| Compound | Symmetry | Functional | Remark | Energy per atom referenced to the F-43m structure [meV atom⁻¹] |
|---|---|---|---|---|
| AlInSb2 | R3m, #160 | RPBE | - | 0.13 |
| indium monobismuthide (InBi) | Pmmn, #59 | GGA-PBEsol | doubtful | -56.60 |